Task: estimate the HSE06 on r2SCAN geometries result for an O atom (bonded to 2 In and 2 Ga; 3.97 Å from the defect) at interstitial H (charge +1; as a hydroxyl; nearest metals Ga at 2.3 Å, In at 2.8 Å, In at 2.9 Å, In at 3.2 Å and In at 3.3 Å) in amorphous InGaZnO4 of low density (5.53 g/cm³) (remark: such values missed their lab check; a learned potential made the glass).
Answer: C_Q (e²qQ/h) of ¹⁷O 3.99 MHz

Task: estimate the PBEsol ΔSCF on r2SCAN+rVV10 geometries result for a Cl atom (in Cl2H2HfN; bonded to Hf; one of 2 alike) of the adsorbed product of the step O-HfCl3* + NH3 → O-HfCl2(NH2)* + HCl (earlier: HfCl4 binds at O-H and loses Cl as HCl) on α-cristobalite SiO2(101) with 4.9 single silanols per nm² (coverage 0.61 per nm²) (remark: not checked against measurements; the product may have lower forms).
Answer: Cl 2p3/2 binding energy minus that of Cl bonded to Hf in gaseous HfCl4 -1.33 eV

Task: estimate the RPBE//rev-vdW-DF2 result for the reaction cyclo[C(CH(CH3)2)CH(O)CHC(CH3)CHCH]* → cymene* + O* on Ru(0001) (cymene: p-cymene).
Answer: activation energy (Ea) relative to the adsorbed reactant state 0.48 eV

Q: What does rev-vdW-DF2 give for the band of the N-H stretch of weakly hydrogen-bonded NH bonded to two Si (one mode per cell) at the reacting site after the step N-MoF5* + N2H4 → N-MoF4(NHNH2)* + HF (earlier: MoF6 binds at N-H and loses F as HF; one surface proton had also moved) on NH2/NH-terminated β-Si3N4(0001) (6.0 NH2 nm⁻², 6.0 NH nm⁻²) (cell area 1.5 nm²) (remark: not checked against measurements; the product may have lower forms)?
A: The absolute IR intensity A per cell (E-field perpendicular to the surface) is 10 km/mol.